First-principles data

Within DFT-HSE06, Zn4SBr6 in No. 216 is found to have a theoretical least direct gap of 4.26 eV.
FeOCl-type TiNBr was studied in DFT-HSE06, where its theoretical least direct gap equals 1.58 eV.